## molybdenite (MoS2) [P63/mmc, #194], H_{i}–O_{S} complex, 2H polytype, at the measured lattice, charge +1, atom: Mo with 1 O at 2.17 Å and 5 S at 2.39 to 2.40 Å, 2.2 Å from the defect
PBEsol ΔSCF on r2SCAN geometries results
remark: such values missed their lab check, which had only other elements
Mo 3d core-electron binding energy shift (ΔCEBE) relative to the pristine lattice: 0.62 eV

## the transition state of the gas-phase reaction Hf(CH3)2Cp2 + cyclo[CH2SiH2CH2SiH2] → Hf(CH2SiH2CH2SiH2(cyclo[CHCHCHCHCH]))(CH3)2Cp, singlet path; second reactant: a molecular model of a carbosilane ring of two Si; surface modeled: a low-k organosilicate
ωB97X-D3(BJ) results
remark: another of the model's groups binds in the highest saddle, which may lie too low
C-Si Mayer bond order (extra bond between the reactants): 0.33
Σq_Hirshfeld (atoms of reactant 1): -0.01 e

## α-cristobalite SiO2(101) with 4.9 Q3 silanols (single Si-OH) per nm², reaction O-H* + Si2Cl6 → O-Si(SiCl3)Cl2* + HCl (first ligand exchange; SiCl3 = trichlorosilyl), cell cross-section 1.63 nm² parallel to the surface
r2SCAN+rVV10 results
ΔE_ZPE of the intrinsic activation barrier (adsorbed state → TS): -0.06 eV
ZPE(TS) − ZPE(separated reactants): -0.04 eV
ZPE(adsorbed state before reaction) − ZPE(separated reactants): 0.02 eV
ZPE correction to the reaction energy, separated reactants → separated products: -0.11 eV

## ZB InP, V_{In}–O_{P} complex, most stable configuration of each charge state
HSE06 results
ΔEf (q = -1, EF = E_VBM) at a hydrostatic volume change ΔV/V0 = -1.5%: -192 meV
ΔEf (q = -1, EF = E_VBM) at a hydrostatic volume change ΔV/V0 = +1.5%: 164 meV
formation energy relative to the unstrained crystal at -2% biaxial strain in the (001) plane, most stable orientation, defect charge -1, Fermi energy at the valence band edge: -386 meV
formation energy relative to the unstrained crystal at +2% biaxial strain in the (001) plane, most stable orientation, defect charge -1, Fermi energy at the valence band edge: 17 meV
E_form(ε = -1%) − E_form(ε = 0), uniaxial σ ∥ [110], q = -1, EF = EV, lowest-energy orientation: -157 meV
E_form(ε = +1%) − E_form(ε = 0), uniaxial σ ∥ [110], q = -1, EF = EV, lowest-energy orientation: -16 meV

## unsupported 2-cation-layer (001) slab cleaved from ferroelectric o-ZrO2 (Pca21), polar c axis, 27 Å² surface cell with 2 H2O adsorbed per face and 1 H⁺ moved from the P+ face to the P− face
HSE06 on r2SCAN+rVV10 geometries results
remark: not checked against measurements; sensitive to the arrangement of H; the k-mesh can miss a band edge
IE (positive polar face): 6.89 eV
ionization potential (IP) of the negative polar face: 6.50 eV
electron affinity (positive polarization face): 1.29 eV
electron affinity of the negative polar surface: 0.90 eV
calculated energy band gap (counting any surface states): 5.60 eV

## Y-doped t-ZrO2 (P42/nmc, 12.5% cation substitution, 3.12% of O sites vacant for charge compensation, dopants filling successive cation planes normal to the polar-phase c axis), σ = 0, Zr28Y4O62 supercell
HSE06 results
remark: not checked against measurements; the tetragonal cell is distorted, and is tetragonal only on average
shortest lattice parameter of the pseudocubic cell: 5.123 Å
bpc (apc ≤ bpc ≤ cpc): 5.135 Å
longest pseudocubic lattice parameter: 5.160 Å

## 4H-SiC, point defect V_{Si}, 4H polytype, charge -1, spin 3/2, on the hexagonal site of Si, about C3v symmetry, nucleus: C with 4 Si at 1.88 to 1.90 Å, 2.96 Å from the atom with the most spin, mean of 3 alike
HSE06 results
isotropic ¹³C hyperfine coupling constant: 4.48 MHz
¹³C anisotropic hyperfine parameter b (A∥ = a + 2b): 1.04 MHz
Voronoi spin population of the atom: 0.028 electrons
s contribution to the site's PAW-sphere spin magnetisation: 0.002 electrons
site-projected net spin of p character (PAW sphere): 0.015 electrons

## SiHCH2CHCH2(ads) → CH2CHCH2(ads) + SiH(ads) on NiSi2(111) with Si termination
harmonic transition-state theory on rev-vdW-DF2 results
remark: this method missed its lab check on barriers; no saddle, as the path falls straight to the products
log10(kf/s⁻¹) at 200 °C: 7.2
log10(kf/s⁻¹) at 300 °C: 8.5
log10(kf/s⁻¹) at 400 °C: 9.3
log10 of the site-normalized backward rate constant in s⁻¹ at unit coverages, 300 °C: 11.4